First-principles data

amorphous HfO2 with 6.7 OH per 100 Å² of surface, tetrakis(dimethylamido)hafnium adsorbed on a full inhibitor layer of butylamine (bound by BuNH2 + OH* → C4H10N* + H2O; 4.2 per nm²), in-plane cell area 1.19 nm² by rev-vdW-DF2//r2SCAN+rVV10 (remark: not checked against measurements; one patch of a glass that a learned potential made) → adsorption energy for molecular (undissociated) adsorption, negative if favourable -0.64 eV
the reaction CN* → C* + N* on Ni-terminated δ-Ni2Si(100) (axes b < a < c) by rev-vdW-DF2 (remark: the surface itself rearranges; a much lower path may exist) → stretched C-N bond length in the TS geometry (bond breaking) 1.94 Å, imaginary frequency of the transition state (magnitude, rigid slab) 152 1/cm, transition-state net Bader charge of the adsorbate -1.99 e, ZPE correction to the forward barrier -0.05 eV
amorphous InGaZnO4 of low density (5.53 g/cm³), Zn atom (bonded to 4 O at 1.91 to 2.20 Å), defect-free, quenched sample 4 by LAK on r2SCAN geometries (remark: such values missed their lab check; a learned potential made the glass) → electric quadrupole interaction constant C_Q(⁶⁷Zn) -38.8 MHz
inward diffusion of B at the Ru(0001) surface, 1.7 B atoms/nm², from its most stable site up to 2.15 Å deep to that 2.15 to 4.3 Å deep by RPBE + harmonic transition-state theory on rescaled rev-vdW-DF2 geometries and vibrations (remark: not checked against measurements) → decadic logarithm of the 200 °C rate coefficient in s⁻¹ -13.8, decadic logarithm of the 300 °C rate coefficient in s⁻¹ -9.1, decadic logarithm of the 400 °C rate coefficient in s⁻¹ -5.9
zinc selenide (ZnSe) (F-43m), (110)-oriented surface, Zn site 2.07 Å under the highest surface atom, optimized 1×1 slab, 18.0 Å thick, cut between layers with spacing d = 2.00 Å, Zn + Se termination at both top and bottom by r2SCAN → outward displacement from the ideal bulk position 0.10 Å, magnitude of the lateral shift from the unrelaxed bulk position 0.03 Å, Bader effective charge Q 0.80 e, nearest Zn–Se separation 2.436 Å
Ca/Zr co-doped zinc-blende AlN (12.5% Ca and 12.5% Zr, as fractions of cation sites), zero stress, one Al36Ca6Zr6N48 special quasirandom structure (SQS) by r2SCAN+rVV10 → ECN of N 3.6, mean N bond length 1.935 Å
Ga dangling bond back-bonded to three N atoms near the interface of Si3N4 on the polar faces of GaN, Si3N4/GaN interface 1, gallium-polar (0001) orientation of the GaN, 0.6 Å into the GaN by r2SCAN (remark: one site in one model; shallow levels aren't counted; the defect moves or rebonds away from this site) → equilibrium charge state with EF = E_VBM of GaN 1 e, stable charge state for the Fermi level at the GaN conduction band minimum -1 e
aqueous equilibrium [Bi(NH3)(H2O)7]³⁺ ⇌ [Bi(NH3)(OH)(H2O)4]²⁺ + 2 H2O + H⁺ by ωB97M-V/SMD//B3LYP-D4 with 12 explicit outer waters (remark: this method missed its lab check; the method's mean absolute error on like measurements is 1.6 log units) → −log₁₀ Ka (T = 25 °C) 4.8, ΔG°_rxn(25 °C) 27.3 kJ mol⁻¹
the gas-phase dissociation YEtCl2⁺ → YCl2⁺ + C2H5 by ωB97M-V//ωB97X-D3(BJ) (remark: not checked against measurements) → dissociation energy at 0 K 1.33 eV
the Ru vacancy on Al/Ru-terminated Os2Al3-type Ru2Al3(103), ideal cut, lowest-energy termination by PBEsol (remark: the same calculation in r2SCAN missed its lab check on pure metals' adatoms; uses lower magnetic states in which it wasn't relaxed) → energy barrier to migration parallel to [010] 1.48 eV, total activation energy of diffusion (E_form + E_mig) in the [010] direction, stoichiometric crystal at 300 °C 1.67 eV
LuSi (Cmcm), 0.2 at.% excess Lu by RPBE + dilute-defect thermodynamics (remark: the same calculation in r2SCAN missed its lab check on diffusion in compounds) → apparent activation energy for diffusion parallel to c by the Lu vacancy mechanism at 300 °C, formation and migration energies combined 5.57 eV, apparent activation energy for diffusion parallel to c by the Si vacancy mechanism at 300 °C, formation and migration energies combined 1.01 eV, apparent c-axis diffusion activation energy at 300 °C, Lu antisite–vacancy complex mechanism, formation plus migration 2.05 eV, total effective activation energy along c for diffusion by vacancy pairs (divacancies) at 300 °C, formation plus migration 4.28 eV, Ea,eff for Lu_i-mediated diffusion along [001] at 300 °C (formation + migration) 6.08 eV, Ea,eff for Si_i-mediated diffusion along [001] at 300 °C (formation + migration) 5.70 eV
Cu (Fm-3m), in shear on (001) along [100], other stresses relaxed by r2SCAN → volume strain εV under 12.2% applied shear strain 1.0 %